First-principles data

With r2SCAN with HSE06 band edges, we obtain for a substitutional Li impurity at the Mg site (LiMg) in monoclinic dibarium magnesium disilicate (under the most favorable growth conditions for the defect) (remark: further charges may be stable) a formation energy in the 0 charge state with the Fermi level at the valence band maximum of 1.42 eV and a formation energy in the -1 charge state with the Fermi level at the valence band maximum of 3.16 eV.
With r2SCAN, we obtain for the (1 0 1) face of tetragonal Cr5B2P (I4/mcm, no. 140) (outermost layer P, subsurface Cr) a work function of 4.6 eV.
With r2SCAN with HSE06 band edges, we obtain for interstitial S in Zn3BeS4 (I-42m) a zero-phonon energy for hole capture at a centre of charge -2 of 3.05 eV, a reorganization energy for hole capture by the q = -2 defect of 1.15 eV, a mean phonon energy ħω for hole capture at q = -2 of 24 meV, a lower bound on the Huang–Rhys factor S for hole capture in charge state -2 of 47.2, a classical barrier height E_b for nonradiative h⁺ capture at q = -2 of 0.78 eV and an E_em (radiative h⁺ capture, initial charge -2) of 1.90 eV.
Calculations on the (10-11) face of trigonal YHf2N3 (P-3m1, no. 164) (outermost layer Y, subsurface N and, on the other side, outermost layer N, subsurface Hf, N and Hf) with r2SCAN yield a mean specific surface energy of 1.96 J m⁻² and a mean direction-averaged surface stress (tensile positive) of 1.4 N/m.